GGA-PBEsol predicts that SnSi₉C₂ (#8) (-2% uniaxial strain along [010]) has a calculated band gap of 0.0 eV.